First-principles data

Compound  Case  Method  Remark  lg(r_net / s⁻¹) per site, competing pathways excluded, T = 150 °C  lg(r_net / s⁻¹) per site, competing pathways excluded, T = 250 °C  lg(r_net / s⁻¹) per site, competing pathways excluded, T = 350 °C
amorphous SiO2 with 4.1 OH/nm²  reaction O-H* + ZnEt2 → O-ZnEt* + C2H6 (ZnEt2 = diethylzinc) at a full inhibitor layer of (dimethylamino)trimethylsilane (bound by SiMe3(NMe2) + H* → SiC3H9* + C2H7N; 2.8 per nm²), less one molecule per cell,, 1.45 nm² slab cell, gas phase at 10 Pa  transition-state theory on optB88-vdW//r²SCAN+rVV10  not checked against measurements; one patch of a glass that a learned potential made; the slab has a lower form; with estimated vibrations  -1.7  -1.5  -1.4